amorphous Ga-Zn oxide (Ga:Zn = 1:5), Ga atom (neighbours O at 1.82, 1.82 and 1.83 Å; nearest metal Ga at 2.90 Å; 1.79 Å from the defect) at an O vacancy (charge +1; the missing O was bonded to 2 Ga and 1 Zn; nearest metals Ga at 1.8 Å, Ga at 2.0 Å, Zn at 2.6 Å, Zn at 3.0 Å and Zn at 3.4 Å) / HSE06 on r2SCAN geometries (remark: not checked against measurements; a learned potential made the glass; this method's Ga and In couplings were 30 to 70% too small in two measured radicals; the isotropic part lacks core polarization; this form is never the stable one in HSE06) / isotropic ⁶⁹Ga hyperfine coupling: 561 MHz / principal ⁶⁹Ga hyperfine value (smallest in size): 512 MHz / principal ⁶⁹Ga hyperfine value (middle in size): 515 MHz / principal ⁶⁹Ga hyperfine value (largest in size): 656 MHz
amorphous In-Ga-Zn oxide (In:Ga:Zn = 1:4:1), Ga atom (neighbours O at 1.85, 1.87, 1.88 and 1.95 Å; nearest metal Ga at 2.93 Å; 5.34 Å from the defect) at an O vacancy (charge +1; the missing O was bonded to 3 Ga; nearest metals Ga at 1.8 Å, Ga at 2.4 Å, Ga at 2.8 Å, Ga at 2.9 Å and Ga at 3.1 Å) / HSE06 on r2SCAN geometries (remark: not checked against measurements; a learned potential made the glass; this method's Ga and In couplings were 30 to 70% too small in two measured radicals; the isotropic part lacks core polarization; this form is never the stable one in HSE06) / isotropic ⁶⁹Ga hyperfine coupling: 47.0 MHz / principal ⁶⁹Ga hyperfine value (smallest in size): 45.4 MHz / principal ⁶⁹Ga hyperfine value (middle in size): 45.6 MHz / principal ⁶⁹Ga hyperfine value (largest in size): 50.0 MHz
amorphous Ga-Zn oxide (Ga:Zn = 2:1), Ga atom (neighbours O at 1.76, 1.88 and 1.89 Å; nearest metal Ga at 2.88 Å; 1.39 Å from the defect) with the most spin in its sphere at an O vacancy (charge +1; the missing O was bonded to 2 Ga and 1 Zn; nearest metals Ga at 1.4 Å, Ga at 1.8 Å, Zn at 2.6 Å, Ga at 3.5 Å and Zn at 3.6 Å) / LAK on r2SCAN geometries (remark: not checked against measurements; a learned potential made the glass; the isotropic part lacks core polarization; this form is never the stable one in HSE06) / isotropic ⁶⁹Ga hyperfine coupling: 959 MHz / principal ⁶⁹Ga hyperfine value (smallest in size): 897 MHz / principal ⁶⁹Ga hyperfine value (middle in size): 899 MHz / principal ⁶⁹Ga hyperfine value (largest in size): 1080 MHz
amorphous Ga-Zn oxide (Ga:Zn = 1:1), Ga atom (neighbours O at 1.81, 1.87 and 1.92 Å; nearest metal Zn at 2.79 Å; 2.84 Å from the defect) with the most spin in its sphere at an O vacancy holding one H (charge 0; as H on metal; the missing O was bonded to 2 Ga and 1 Zn; nearest metals Zn at 1.8 Å, Ga at 1.9 Å, Zn at 2.5 Å, Ga at 2.8 Å and Ga at 3.3 Å) / LAK on r2SCAN geometries (remark: not checked against measurements; a learned potential made the glass; the isotropic part lacks core polarization; this form is never the stable one in HSE06) / isotropic ⁶⁹Ga hyperfine coupling: 2760 MHz / principal ⁶⁹Ga hyperfine value (smallest in size): 2679 MHz / principal ⁶⁹Ga hyperfine value (middle in size): 2681 MHz / principal ⁶⁹Ga hyperfine value (largest in size): 2918 MHz
InGaZnO4 (amorphous, low density, 5.24 g/cm³), Ga atom (neighbours O at 1.82, 1.84, 1.87 and 1.88 Å; nearest metal Ga at 3.08 Å; 4.75 Å from the defect) at an O vacancy (charge +1; the missing O was bonded to 1 Ga and 2 Zn; nearest metals Ga at 1.9 Å, Zn at 2.3 Å, Zn at 2.3 Å, Zn at 3.1 Å and In at 3.7 Å) / HSE06 on r2SCAN geometries (remark: not checked against measurements; a learned potential made the glass; this method's Ga and In couplings were 30 to 70% too small in two measured radicals; the isotropic part lacks core polarization; this form is never the stable one in HSE06) / isotropic ⁶⁹Ga hyperfine coupling: 109 MHz / principal ⁶⁹Ga hyperfine value (smallest in size): 104 MHz / principal ⁶⁹Ga hyperfine value (middle in size): 105 MHz / principal ⁶⁹Ga hyperfine value (largest in size): 118 MHz
gallium zinc oxide (amorphous, 1 Ga per 2 Zn), Ga atom (neighbours O at 1.78, 1.86 and 1.87 Å; nearest metal Ga at 2.88 Å; 1.71 Å from the defect) with the most spin in its sphere at an O vacancy (charge +1; the missing O was bonded to 2 Ga and 1 Zn; nearest metals Ga at 1.7 Å, Ga at 1.7 Å, Zn at 2.2 Å, Zn at 2.7 Å and Zn at 3.6 Å) / LAK on r2SCAN geometries (remark: not checked against measurements; a learned potential made the glass; the isotropic part lacks core polarization; this form is never the stable one in HSE06) / isotropic ⁶⁹Ga hyperfine coupling: 842 MHz / principal ⁶⁹Ga hyperfine value (smallest in size): 780 MHz / principal ⁶⁹Ga hyperfine value (middle in size): 784 MHz / principal ⁶⁹Ga hyperfine value (largest in size): 961 MHz
amorphous In-Ga-Zn oxide (In:Ga:Zn = 2:3:1), Ga atom (neighbours O at 1.83, 1.83, 1.88 and 1.89 Å; nearest metal Zn at 2.79 Å; 4.19 Å from the defect) at an O vacancy (charge +1; the missing O was bonded to 2 In and 1 Ga; nearest metals Ga at 1.6 Å, In at 2.5 Å, In at 2.6 Å, Zn at 2.9 Å and Ga at 2.9 Å) / HSE06 on r2SCAN geometries (remark: not checked against measurements; a learned potential made the glass; this method's Ga and In couplings were 30 to 70% too small in two measured radicals; the isotropic part lacks core polarization; this form is never the stable one in HSE06) / isotropic ⁶⁹Ga hyperfine coupling: 112 MHz / principal ⁶⁹Ga hyperfine value (smallest in size): 107 MHz / principal ⁶⁹Ga hyperfine value (middle in size): 108 MHz / principal ⁶⁹Ga hyperfine value (largest in size): 120 MHz
amorphous InGaZnO_x (In/Ga/Zn molar ratio 1/3/2), Ga atom (neighbours O at 1.82, 1.85 and 1.86 Å; nearest metal Zn at 2.97 Å; 2.07 Å from the defect) with the most spin in its sphere at an O vacancy holding two H (charge +1; as one H on metal and a hydroxyl; the missing O was bonded to 2 Ga and 2 Zn; nearest metals Zn at 1.7 Å, Ga at 1.9 Å, Ga at 2.3 Å, Zn at 2.5 Å and Ga at 3.4 Å) / HSE06 on r2SCAN geometries (remark: not checked against measurements; a learned potential made the glass; it may ionize in a larger cell; this method's Ga and In couplings were 30 to 70% too small in two measured radicals; the isotropic part lacks core polarization; this form is never the stable one in HSE06) / isotropic ⁶⁹Ga hyperfine coupling: 1311 MHz / principal ⁶⁹Ga hyperfine value (smallest in size): 1251 MHz / principal ⁶⁹Ga hyperfine value (middle in size): 1252 MHz / principal ⁶⁹Ga hyperfine value (largest in size): 1428 MHz